DFT results

## Al3B5N8 [P3m1], at 1 GPa
PBE+D3(BJ) results
N(E) within ~0.4 eV of EF: 0.176 states/eV per atom

## Ti₇Ru₃Al₄ [No. 99]
LDA results
N(E) within ~0.4 eV of EF: 0.834 states/eV per atom